DFT results

SnY₅S₄ (space group I4/m) by MACE-MPA-0 (machine-learned potential) → lowest optical phonon at the zone centre (negative if imaginary) 67.64 cm⁻¹